Within HSE06 on r2SCAN geometries, a Zn atom (neighbours O at 1.92, 1.97, 2.05 and 2.05 Å; H at 1.70 Å; nearest metal In at 2.91 Å; 1.7 Å from the defect) at interstitial H (charge 0; as H on metal; nearest metals Zn at 1.7 Å, Ga at 2.0 Å, Zn at 2.3 Å, Ga at 2.5 Å and Ga at 3.4 Å) in amorphous mixed oxide of indium, gallium and zinc in the atomic proportions 1:1:2 (remark: a learned potential made the glass; the structure isn't a minimum in HSE06; the isotropic part lacks core polarization; this form is never the stable one in HSE06) is found to have an isotropic part of the ⁶⁷Zn hyperfine interaction of -47.2 MHz, a principal value of A(⁶⁷Zn) with the smallest magnitude of -32.0 MHz, a principal ⁶⁷Zn HFCC (middle in magnitude) of -46.5 MHz and a largest-magnitude principal value of the ⁶⁷Zn hyperfine tensor of -63.0 MHz.